PtIn2GeO6 [R3], +3.6% uniaxial strain along [0001], other dimensions held
functional: DFT (LDA)
strain energy per atom: 8.986 meV/atom
uniaxial normal stress (compression negative): 6.859 GPa

C1 S2 [Cmce, no. 64], pressure: 1 GPa
functional: HSE06+D3
average volume per atom: 25.0 Å^3/atom

Cd1 Cu7 [Fm-3m, no. 225], -0.75% [001] uniaxial strain
functional: PET-OMat-S (machine-learned potential)
strain energy per atom: 0.108 meV/atom
uniaxial normal stress (compression negative): -0.374 GPa

Hg1 Li1 Te2 Tl1 [I-4m2, no. 119]
functional: DFT-r2SCAN
remark: doubtful
me*: 0.49 mₑ